[HSE06] zinc-blende indium phosphide, Se–vacancy defect pair (Se_P–Vac_In), charge-state-specific ground-state geometry: lowest diagonal component of the elastic dipole tensor in its principal axes, for charge state -1 and a Fermi level at the valence band edge (positive if it swells the crystal) = -6.5 eV, intermediate principal value of the elastic dipole tensor (positive = expansive) for charge state -1, Fermi level at the VBM = -3.1 eV, maximum principal elastic dipole, charge -1, E_F − E_VBM = 0 (positive for expansion) = -2.8 eV
[RPBE-D3(0) on r2SCAN+rVV10 geometries] one HF molecule on free-standing graphene with a four-atom hole (one C and its three neighbours), at the transition state for permeation (remark: the spin state depends on the k-mesh): net magnetic moment = 0.95 μ_B
[PBE0-D3(BJ)//ωB97X-D3(BJ)] gas-phase reaction In(NH2)2Cl + NH3 → In(NH2)3 + HCl: ΔH_rxn at 298 K = 115.9 kJ mol⁻¹
[DD-PBE0 on HSE06 geometries] hafnon (hafnium silicate), La–P defect pair (La_Hf–P_Si), charge -1, spin 1/2, about C1 symmetry, nucleus: P with 4 O at 1.58 to 1.68 Å, part of the defect and with the most spin (remark: this charge is never the stable one; the isotropic part lacks core polarization): isotropic ³¹P hyperfine coupling constant = 2800 MHz, anisotropic part of the ³¹P hyperfine tensor, (A∥ − a_iso)/2 = 138 MHz
[r²SCAN] Ga-Zn-O in the amorphous phase (Ga:Zn at. ratio 1:2), Ga atom (bonded to 4 O; 3.03 Å from the defect) at an O vacancy holding two H (charge +2; as one H on metal and a hydroxyl; the missing O was bonded to 1 Ga and 3 Zn; nearest metals Zn at 1.7 Å, Zn at 2.0 Å, Zn at 2.9 Å, Ga at 3.0 Å and Zn at 3.1 Å) (remark: such values missed their lab check; a learned potential made the glass; includes a lasting rearrangement of the glass): ⁷¹Ga NMR quadrupolar coupling parameter C_Q = 16.5 MHz, asymmetry parameter of the nuclear quadrupole interaction = 0.51
[optB88-vdW//rev-vdW-DF2] adsorbed SiH2I on the mixed Ni/Si-terminated (111) surface of NiSi with an ethylcyclopentadienyl (EtCp) precoverage of 1.9 per nm², cell cross-section 1.54 nm^2 (remark: the same calculation in rev-vdW-DF2 missed its lab check on clean surfaces): ΔE_form with SiH4, HI and H2 gases as the energy reference = -1.97 eV
[PBE0-D3(BJ)//ωB97X-D3(BJ)] pre-reaction complex for the gas-phase abstraction reaction HfF4 + GeH3 → HfF3 + GeH3F, calculated as a doublet (remark: not checked against measurements; strong spin-orbit coupling is left out): enthalpy at 298 K with respect to the infinitely separated reactants = -14.8 kJ mol⁻¹
[r2SCAN+rVV10//rev-vdW-DF2] decomposition of surface-bound CH3CH2I to surface-bound C2H5 and I on Mo(110) with 4.5 coadsorbed N(CH3)2 per nm², cell cross-section 1.12 nm^2 (remark: the same calculation in rev-vdW-DF2 missed its lab check on clean surfaces' barriers; the layer rearranges into a higher form than its reference, and a lower one may exist; the barrier may be too low, as DFT didn't follow the whole path; the top lies below the separated reactants or products): activation energy of the reverse reaction from the separately adsorbed products = 1.85 eV
[ωB97X-D3(BJ)] product complex of the gas-phase ligand exchange Ru(CH3)Cp(CO)2 + AlCl3 → RuCpCl(CO)2 + Al(CH3)Cl2, singlet state: entropy change from the isolated reactants at 298 K and 1 bar = -164.7 J/(mol K), total Hirshfeld charge of the reactant 1 fragment = 0.31 e
[HSE06] diamond-cubic germanium in Fd-3m, #227, S–Si defect pair (S_Ge–Si_Ge), at the measured lattice, charge +1, spin 1/2, about Cs symmetry, nucleus: S with 1 Si at 2.26 Å and 2 Ge at 2.45 Å, part of the defect, 2.97 Å from the atom with the most spin (remark: the isotropic part lacks core polarization): smallest-magnitude principal component of A(³³S) = 98.2 MHz, principal component of A(³³S) with the second-largest magnitude = 98.5 MHz, ³³S A-tensor eigenvalue with the largest absolute value = 121 MHz
[rev-vdW-DF2] Cl elimination from adsorbed SiHCl3 to adsorbed SiHCl2 on Si-terminated IrSi(011) (lattice axes b < a < c) carrying 5.1 F/nm², cell cross-section 1.57 nm^2 (remark: this method missed its lab check on clean surfaces' barriers; the saddle has no imaginary mode on a rigid slab; the clean surface's value is doubtful; the saddle is mainly another motion than the bond's breaking; it binds differently on the clean surface): difference in gas-referenced transition-state energy between the covered and clean surfaces (covered − clean) = 0.82 eV
[PBEsol ΔSCF on HSE06 geometries] SiO2/Si(001) interface at a compressive biaxial strain of 1.5%, Si atom (bonded to 3 Si at 2.34 to 2.40 Å; 3.5 Å from the defect's centre; 7.6 Å into the Si from the interface) at a Si vacancy (charge -2; 7.7 Å into the Si from the interface) in a stack (remark: atoms' shifts narrowly missed their lab check; one small model of the interface; the frozen core made Si's shifts 12% too large in test molecules): BE(Si 2p) − mean BE(Si 2p inside defect-free Si) = -0.89 eV, ΔE_init(Si 2p) relative to the mean binding energy inside the defect-free Si = -0.72 eV, Si 2p XPS shift, screening part (ref. average peak position inside defect-free silicon) = -0.17 eV
[binary-encounter-Bethe (BEB) theory on G0W0 levels//ωB97X-D3(BJ)] gaseous AlCl2(SMe), name: dichloro(methanethiolato)aluminium (remark: not checked against measurements): total ionization cross section at an incident electron energy of 70 eV = 16.3 Å², total ionization cross section at an incident electron energy of 100 eV = 15.4 Å², total ionization cross section at an incident electron energy of 200 eV = 11.7 Å², total ionization cross section at an incident electron energy of 500 eV = 6.59 Å², total ionization cross section at an incident electron energy of 1000 eV = 3.93 Å²
[PBE0-D3(BJ)//ωB97X-D3(BJ)] gaseous Nb(tBu)F4, name: (tert-butyl)tetrafluoroniobium (remark: not checked against measurements; the ion is at best metastable): adiabatic ionisation energy = 8.55 eV
[r2SCAN on HSE06 geometries] alpha-alumina in R-3c, #167, N–Cu defect pair (N_O–Cu_i), charge +1, spin 1/2, about C1 symmetry, nucleus: O with 4 Al at 1.89 to 2.12 Å and 1 Cu at 2.04 Å, 2.04 Å from the atom with the most spin (remark: in a test radical the isotropic part was over 25% off the all-electron value): isotropic ¹⁷O HFCC = -16.6 MHz, ¹⁷O anisotropic HFCC A_aniso (A∥ = A_iso + 2A_aniso) = -7.50 MHz
[HSE06] monoclinic HfO2 in P21/c, Si on Hf's site next to Si on Hf's site, in its lowest form at each charge (remark: not checked against measurements): formation energy change ΔE_form at the VBM for defect charge -2 and a -1.5% hydrostatic change in cell volume = 113 meV, formation energy change ΔE_form at the VBM for defect charge -2 and a +1.5% hydrostatic change in cell volume = -86 meV, ΔE_form (+2% biaxial strain, (001) plane, q = -2, E_F at VBM) = -112 meV, strain-induced shift in formation energy for charge state q = -2 with E_F at the valence band maximum, uniaxial stress along [100], ε = -1% = 100 meV, strain-induced shift in formation energy for charge state q = -2 with E_F at the valence band maximum, uniaxial stress along [100], ε = +1% = -114 meV